Computed values

| formula | symmetry | case | method | remark | electron effective mass [electron masses] |
|---|---|---|---|---|---|
| AlBN$_2$ | P3m1, #156 | +2% biaxial strain in the (0001) plane | DFT (LDA) | - | 0.50 |
| GeHf$_2$O$_6$ | C2, #5 | - | mBJ | - | 1.26 |
| delafossite copper tantalum nitride | R$\bar{3}$m, #166 | - | DFT-r2SCAN | doubtful | 0.35 |
| CuAlMo$_2$O$_8$ | P2, #3 | - | DFT-PBEsol | doubtful | 1.45 |
| tungsten sulfoselenide | P$\bar{3}$m1, #164 | - | PBE+D3(BJ) | doubtful | 0.44 |
| Pb$_2$ZrSnO$_6$ | P4/mmm, #123 | - | TPSS | - | 0.28 |
| Ga3InN4 | Amm2 | - | DFT-PBE | - | 0.10 |
| ordered InTe$_{0.25}$Se$_{0.5}$S$_{0.25}$ | P3m1, #156 | - | PBE+D3(BJ) | doubtful: the gap is so narrow that the bands may be inverted | 0.07 |
| ordered Sc$_{0.5}$Al$_{0.5}$N | R3m, #160 | - | PW91 | - | 1.92 |
| ordered Hf$_{0.25}$Zr$_{0.75}$O$_2$ | Pmm2, #25 | -2.4% uniaxial strain along [010] | GLLB-SC | - | 1.10 |
| MgZn2O3 | Imm2 | - | mBJ | - | 0.38 |
| GaAl2PAs2 | P3m1 | +1.5% uniaxial strain along [0001], other dimensions held | DFT (LDA) | - | 0.07 |
| K$_2$As$_4$S$_7$ | C2/c, #15 | on the lattice of K2Sb4S7 | DFT-PBEsol | doubtful | 1.39 |
| 4H-tin disulfide | P6$_3$mc, #186 | - | PBE+D3(BJ) | - | 0.36 |
| half-Heusler ScPdSb | - | - | rev-vdW-DF2 | doubtful: the gap is so narrow that the bands may be inverted | 0.83 |
| GeC | P3m1 | -4.5% biaxial strain in the (0001) plane | DFT-r2SCAN | - | 0.65 |
| GaScO$_3$ | R32, #155 | - | DFT (LDA) | - | 0.45 |
| Ba2ZrTiO6 | P4/mmm | +2.4% uniaxial strain along [110], other dimensions held | DFT-PBE | - | 0.75 |
| W$_2$MoO$_6$ | P3m1, #156 | - | DFT-r2SCAN | - | 0.63 |
| LuInTa$_2$O$_8$ | P2, #3 | - | DFT-r2SCAN | - | 1.90 |
| ordered In$_{1.5}$Ga$_{0.5}$S$_3$ | R3, #146 | -1.5% biaxial strain in the (0001) plane | revTPSS | - | 0.09 |
| NaBiZr$_2$O$_6$ | P4/mmm, #123 | - | WC | - | 0.42 |
| Na$_2$LaYO$_4$ | C2/m, #12 | -3% uniaxial strain along [100] | LDA (VWN) | - | 0.46 |
| ordered Si$_{0.5}$Ge$_{0.5}$ | P3m1, #156 | +0.75% shear strain between [1-100] and [0001] | DFT (LDA) | doubtful: the gap is so narrow that the bands may be inverted | 0.23 |
| YGaAl2N4 | P-42m | - | DFT-r2SCAN | - | 0.25 |
| BaSr$_2$Ti$_3$O$_9$ | Cmmm, #65 | - | WC | - | 0.54 |
| Li2GaAlO4 | C2/m | +1% biaxial strain in the (001) plane | PBE+D3 | - | 0.46 |
| ordered Sc$_{0.25}$Ga$_{0.25}$Al$_{0.5}$N | Cm, #8 | -1.5% uniaxial strain along [010] | DFT-PBE | - | 0.28 |
| cubic strontium zirconate | - | at 2.5 GPa | DFT-PBE | - | 0.50 |
| ScInGa$_2$O$_6$ | R3, #146 | +1.5% biaxial strain in the (0001) plane, other dimensions held | DFT-PBEsol | - | 0.29 |
| ordered Mg$_{0.375}$Cd$_{0.125}$Zn$_{0.5}$S | Pm, #6 | - | mBJ | - | 0.31 |
| ordered Cd$_{0.5}$Zn$_{0.5}$Te | P3m1, #156 | - | DFT-PBE | - | 0.08 |